Computed values

crystal & space group & theory & result \\
\hline
AgZnGaF6 & P-31c & DFT-r2SCAN & phonon cut-off frequency ν_max 534 cm⁻¹; frequency of the highest longitudinal optical (LO) mode at the Γ point 534 cm⁻¹; average phonon frequency 258 cm⁻¹; first-moment Debye temperature 495 K; largest phonon band gap 22 cm⁻¹; vibrational energy at 0 K 48.0 meV/atom \\
NbCl4 & C2/m & r²SCAN+rVV10 & phonon cut-off frequency ν_max 444 cm⁻¹; frequency of the highest longitudinal optical (LO) mode at the Γ point 444 cm⁻¹; average phonon frequency 199 cm⁻¹; first-moment Debye temperature 381 K; largest phonon band gap 30 cm⁻¹; vibrational energy at 0 K 36.9 meV/atom \\
langasite-type Ba3Ga2Ge4O14 & - & DFT-r2SCAN & phonon cut-off frequency ν_max 840 cm⁻¹; average phonon frequency 363 cm⁻¹; first-moment Debye temperature 696 K; largest phonon band gap 126 cm⁻¹; vibrational energy at 0 K 67.5 meV/atom; constant-volume specific heat (Cv, 298 K) 0.407 J/g·K \\
Mg2MnF6 & P-31m & r²SCAN+U & phonon cut-off frequency ν_max 585 cm⁻¹; frequency of the highest longitudinal optical (LO) mode at the Γ point 585 cm⁻¹; average phonon frequency 302 cm⁻¹; first-moment Debye temperature 579 K; largest phonon band gap 0 cm⁻¹; vibrational energy at 0 K 56.1 meV/atom \\